First-principles data

[r2SCAN+rVV10] La4S2Br3 [P-3m1]: absorption of a small sphere in water (400 to 700 nm) = 42 μm²/μm³, absorption of a small sphere in water (700 to 1350 nm) = 9.2 μm²/μm³
[r2SCAN+rVV10] C24H26N4O4 [P-1]: electrons per atom (filled shells, C 2p) = 2.7, band centre from the valence band top (filled shells, C 2p) = -4.97 eV, electrons per atom (filled shells, H 1s) = 0.7, band centre from the valence band top (filled shells, H 1s) = -5.21 eV, electrons per atom (filled shells, O 2p) = 4.1, band centre from the valence band top (filled shells, O 2p) = -5.52 eV
[r2SCAN] Ta6Ru5Rh [C2/m]: elastic constant (C11) = 393 GPa, elastic constant (C12) = 209 GPa, elastic constant (C13) = 198 GPa, elastic constant (C22) = 382 GPa, elastic constant (C23) = 193 GPa, elastic constant (C33) = 420 GPa
[r2SCAN] TiCu4Zn [Pmmm]: unscreened plasma energy of free electrons = 5.63 eV, least unscreened plasma energy over polarisations = 4.74 eV, lowest plasmon = 12.76 eV, plasmonic quality −ε1/ε2 at 633 nm = 0.53, sunlight absorbed by an opaque piece = 33 %, daylight through a 10 nm film = 27 %
[r2SCAN shifted to the HSE06 gap] ScCmGe2O7 [C2]: refractive index at 589 nm (at 9° from c) = 1.83, refractive index at 589 nm (along b) = 1.87, refractive index at 589 nm (nearly perpendicular to the bc plane) = 1.89
[r2SCAN] Zr6TiAs2 [P-62m]: shear modulus = 55.9 GPa, Young's modulus = 144 GPa, Poisson ratio = 0.29, density = 6.71 g/cm³, hydrostatic bulk modulus = 111 GPa, universal anisotropy index = 0.61
[r2SCAN+rVV10] HoCl2F [Immm] (remark: 4f levels left out): energy above hull = 54 meV/atom, density = 4.40 g/cm³
[r2SCAN] Mg3Ni4As4 [Immm]: bulk modulus = 116 GPa